Simulation summary

* Zn$_{2}$InGaO$_{5}$ (P6$_{3}$/mmc, #194): strained cells' levels (r²SCAN, without spin-orbit coupling) electrons' deformation potential 5.4 eV
* Zn$_{3}$BeTe$_{4}$ (P$\bar{4}$3m, #215): strained cells' levels (r²SCAN, without spin-orbit coupling) electrons' deformation potential 3.7 eV
* CuMg2AlSe4 (I-42m): strained cells' levels (r²SCAN, without spin-orbit coupling) electrons' deformation potential 4.3 eV
* Ag$_{2}$MgGeTe$_{4}$ (I$\bar{4}$, #82), temperature: 600, bands: hse06, carriers: electrons, doping: 19: strained cells' levels (r²SCAN, without spin-orbit coupling) electrons' deformation potential 3.0 eV
* rock-salt CdS (Fm-3m): strained cells' levels (r²SCAN, without spin-orbit coupling) electrons' deformation potential 3.0 eV
* MoTeS (P$\bar{3}$m1, #164): strained cells' levels (r²SCAN, without spin-orbit coupling) electrons' deformation potential 1.7 eV
* MgCd$_{2}$Se$_{3}$ (Imm2, #44): strained cells' levels (r²SCAN, without spin-orbit coupling) electrons' deformation potential 3.6 eV
* Zn4SeS3 (I-42m), temperature: 900, bands: hse06, carriers: electrons, doping: 19: strained cells' levels (r²SCAN, without spin-orbit coupling) electrons' deformation potential 6.5 eV
* AlSiP (R3m, #160): strained cells' levels (r²SCAN, without spin-orbit coupling) electrons' deformation potential 4.7 eV
* alpha-ZnP$_{2}$ (P4$_{3}$2$_{1}$2, #96): strained cells' levels (r²SCAN, without spin-orbit coupling) electrons' deformation potential 0.7 eV
* ordered Hg$_{0.25}$Zn$_{0.75}$Te (Pmn2$_{1}$, #31): strained cells' levels (r²SCAN, without spin-orbit coupling) electrons' deformation potential 6.8 eV
* PbSb$_{2}$Te$_{4}$ (R$\bar{3}$m, #166): strained cells' levels (r²SCAN, without spin-orbit coupling) electrons' deformation potential 3.4 eV
* Sr$_{4}$Cu$_{2}$O$_{7}$ (C2/m, #12), temperature: 900, bands: hse06, carriers: electrons, doping: 19: strained cells' levels (r²SCAN, without spin-orbit coupling) electrons' deformation potential 1.4 eV
* Ag$_{2}$MgGeSe$_{4}$ (I$\bar{4}$, #82): strained cells' levels (r²SCAN, without spin-orbit coupling) electrons' deformation potential 4.1 eV
* BaCuCl3 (Cmcm), temperature: 900, bands: hse06, carriers: electrons, doping: 19: strained cells' levels (r²SCAN, without spin-orbit coupling) electrons' deformation potential 1.0 eV
* SrZnB$_{2}$O$_{5}$ (C2, #5): strained cells' levels (r²SCAN, without spin-orbit coupling) electrons' deformation potential 3.0 eV
* AgIn5Se8 (P-42m): strained cells' levels (r²SCAN, without spin-orbit coupling) electrons' deformation potential 1.8 eV
* sulvanite-type Cu$_{3}$TaSe$_{4}$ (P$\bar{4}$3m, #215): strained cells' levels (r²SCAN, without spin-orbit coupling) electrons' deformation potential 2.3 eV
* cubic Hf3N4 (I-43d): strained cells' levels (r²SCAN, without spin-orbit coupling) electrons' deformation potential 1.2 eV
* SrSnBr$_{4}$ (C2/m, #12): strained cells' levels (r²SCAN, without spin-orbit coupling) electrons' deformation potential 1.9 eV
* InSb$_{3}$Se$_{6}$ (R3m, #160): strained cells' levels (r²SCAN, without spin-orbit coupling) electrons' deformation potential 3.5 eV
* Cs2SiSe3 (C2/m): strained cells' levels (r²SCAN, without spin-orbit coupling) electrons' deformation potential 0.7 eV
* chalcopyrite CdSnP$_{2}$: strained cells' levels (r²SCAN, without spin-orbit coupling) electrons' deformation potential 6.4 eV
* ordered Bi$_{2}$Te$_{1.5}$S$_{1.5}$ (R3m, #160): strained cells' levels (r²SCAN, without spin-orbit coupling) electrons' deformation potential 4.5 eV